Q: What does DD-PBE0 on HSE06 geometries give for a silicon dopant on a hafnium site adjacent to an yttrium dopant on a hafnium site in ferroelectric orthorhombic HfO2 (charge 0, spin 1/2, about C1 symmetry, nucleus: Hf with 7 O at 1.99 to 2.24 Å, 1.99 Å from the atom with the most spin) (remark: a lower, rearranged state exists; the electron may be partly the host's own; the isotropic part lacks core polarization)?
A: The isotropic hyperfine coupling constant of ¹⁷⁷Hf is -22.8 MHz and the ¹⁷⁷Hf anisotropic hyperfine parameter b (A∥ = a + 2b) is -0.64 MHz.